Within rev-vdW-DF2, SiHF2(a) → SiHF(a) + F(a) on the Si-terminated (112) face of the tetragonal polymorph of MoSi2 (remark: this method missed its lab check; the saddle is mainly another motion than the bond's breaking) is found to have an intrinsic activation energy of the surface step, from the adsorbed reactant of 0.40 eV. CH3CH2CH3(ads) → CH3CH2CH2(ads) + H(ads) on NiSi(010) (Ni/Si termination, b < a < c) was studied in optB88-vdW//rev-vdW-DF2 (remark: the same calculation in rev-vdW-DF2 missed its lab check), where its intrinsic activation energy of the surface step, from the adsorbed reactant equals 1.34 eV and its saddle-point energy with respect to the gaseous reactant equals 0.96 eV. Within RPBE//rev-vdW-DF2, the reaction chain-C6* → CCCCC* + C* on Si-terminated C54-TiSi2(111) (chain-C6: a chain of bare carbon atoms) (remark: the surface itself rearranges) is found to have an intrinsic activation energy of the surface step, from the adsorbed reactant of 1.43 eV. the reaction Al(CH3CH(CH2)CH3)2(N(CH3)2)* → Al(CH3CH(CH2)CH3)(N(CH3)2)* + CH3CH(CH2)CH3* on Al-terminated γ-TiAl(110) was studied in rev-vdW-DF2 (remark: this method missed its lab check), where its intrinsic activation energy of the surface step, from the adsorbed reactant equals 0.07 eV and its saddle-point energy with respect to the gaseous reactant equals -1.80 eV. Within r2SCAN+rVV10//rev-vdW-DF2, the reaction Ni(acac)* → Ni(CH3C(O)CHC(CH2)O)* + H* on Si-terminated NiSi2(111) (acac: acetylacetonate) (remark: the same calculation in rev-vdW-DF2 missed its lab check; the barrier may be far too high, as the path may not begin at the reactant's lowest pose) is found to have an intrinsic activation energy of the surface step, from the adsorbed reactant of 1.23 eV. the reaction MoHOCl2* → MoOCl2* + H* on Mo(110) was studied in r2SCAN+rVV10//rev-vdW-DF2 (remark: the same calculation in rev-vdW-DF2 missed its lab check; a pose with a barely broken bond is lower; only an estimate, as no saddle converged), where its intrinsic activation energy of the surface step, from the adsorbed reactant equals 0.09 eV. the elementary step CHNH* + * → CNH* + H* on TaSi2(10-12) with Si termination was studied in optB88-vdW//rev-vdW-DF2 (remark: the same calculation in rev-vdW-DF2 missed its lab check; the surface itself rearranges), where its intrinsic activation energy of the surface step, from the adsorbed reactant equals 1.14 eV. the reaction Mo(N(CH3)2)3* → Mo(N(CH3)2)2* + N(CH3)2* on Mo/N-terminated β-Mo2N(001) was studied in r2SCAN+rVV10//rev-vdW-DF2 (remark: the same calculation in rev-vdW-DF2 missed its lab check; the program warned about an electronic state), where its intrinsic activation energy of the surface step, from the adsorbed reactant equals 0.90 eV. HCHO* → HCO* + H* on Rh(211) was studied in RPBE//rev-vdW-DF2, where its intrinsic activation energy of the surface step, from the adsorbed reactant equals 0.23 eV and its saddle-point energy with respect to the gaseous reactant equals -0.60 eV. Within optB88-vdW//rev-vdW-DF2, the reaction CH3NCH* → CH3N* + CH* on Si-terminated CoSi2(111) (remark: the same calculation in rev-vdW-DF2 missed its lab check) is found to have an intrinsic activation energy of the surface step, from the adsorbed reactant of 1.43 eV. the reaction Ti(CH3CH(CH3)O)4(NH2)* → Ti(CH3CH(CH3)O)3(NH2)* + CH3CH(CH3)O* on N/Ti-terminated TiN(100) was studied in r2SCAN+rVV10//rev-vdW-DF2 (remark: the same calculation in rev-vdW-DF2 missed its lab check), where its intrinsic activation energy of the surface step, from the adsorbed reactant equals 1.43 eV. the surface reaction cyclo[C(CC)CHCH(O)CHCH](a) → CHCHCH(O)CHCCC(a) on the Ru(10-11) facet was studied in RPBE//rev-vdW-DF2, where its intrinsic activation energy of the surface step, from the adsorbed reactant equals 1.13 eV. Within RPBE//rev-vdW-DF2, C2H5* → C2H4* + H* on Co(0001) is found to have an intrinsic activation energy of the surface step, from the adsorbed reactant of 0.28 eV. Within RPBE//rev-vdW-DF2, the surface reaction cyclo[C(CH3)(O)CHCHCHCH](a) → CH3C(O)CHCHCHCH(a) on the Ir(211) facet is found to have an intrinsic activation energy of the surface step, from the adsorbed reactant of 1.18 eV. Within r2SCAN+rVV10//rev-vdW-DF2, CH3C* → CH2C* + H* on Si-terminated HfSi(210) (b < c < a) (remark: the same calculation in rev-vdW-DF2 missed its lab check) is found to have an intrinsic activation energy of the surface step, from the adsorbed reactant of 0.62 eV. the reaction HCHO* → HCO* + H* on Cu(111) was studied in RPBE//rev-vdW-DF2 (remark: the reactant is unbound in this method, so this means little), where its intrinsic activation energy of the surface step, from the adsorbed reactant equals 0.72 eV. the reaction SiC* → C* + Si* on Si-terminated NbSi2(10-12) was studied in optB88-vdW//rev-vdW-DF2 (remark: the same calculation in rev-vdW-DF2 missed its lab check), where its intrinsic activation energy of the surface step, from the adsorbed reactant equals 1.39 eV. the reaction OH* → H* + O* on N-terminated ε-TaN(10-11) was studied in optB88-vdW//rev-vdW-DF2 (remark: the same calculation in rev-vdW-DF2 missed its lab check), where its intrinsic activation energy of the surface step, from the adsorbed reactant equals 0.69 eV. Within optB88-vdW//rev-vdW-DF2, SiCl3CH3* → SiCl2CH3* + Cl* on Ni(111) (remark: the same calculation in rev-vdW-DF2 missed its lab check) is found to have an intrinsic activation energy of the surface step, from the adsorbed reactant of 0.46 eV and a saddle-point energy with respect to the gaseous reactant of -0.15 eV. the splitting of surface-bound HCl into adsorbed chlorine and hydrogen atoms on Al-terminated Al3Ta(110) was studied in r2SCAN+rVV10//rev-vdW-DF2 (remark: the same calculation in rev-vdW-DF2 missed its lab check), where its intrinsic activation energy of the surface step, from the adsorbed reactant equals 0.16 eV and its saddle-point energy with respect to the gaseous reactant equals -0.12 eV. HfNF* → HfF* + N* on the Hf/N-terminated HfN(100) surface was studied in optB88-vdW//rev-vdW-DF2 (remark: the same calculation in rev-vdW-DF2 missed its lab check; the saddle has no imaginary mode on a rigid slab; the program warned about an electronic state), where its intrinsic activation energy of the surface step, from the adsorbed reactant equals 3.15 eV. Within optB88-vdW//rev-vdW-DF2, the reaction BH2F* → BHF* + H* on W(110) (remark: the same calculation in rev-vdW-DF2 missed its lab check) is found to have an intrinsic activation energy of the surface step, from the adsorbed reactant of 0.09 eV and a saddle-point energy with respect to the gaseous reactant of -1.97 eV. COOH(ads) → CO(ads) + OH(ads) on mixed-terminated (Al/Ni) NiAl(110) was studied in optB88-vdW//rev-vdW-DF2 (remark: the same calculation in rev-vdW-DF2 missed its lab check), where its intrinsic activation energy of the surface step, from the adsorbed reactant equals 0.50 eV. the reaction Sc(Cp)* → Sc(cyclo[CCHCHCHCH])* + H* on Sc/Si-terminated ScSi(010) (axes c < a < b) was studied in optB88-vdW//rev-vdW-DF2 (remark: the same calculation in rev-vdW-DF2 missed its lab check; the program warned about an electronic state), where its intrinsic activation energy of the surface step, from the adsorbed reactant equals 0.86 eV.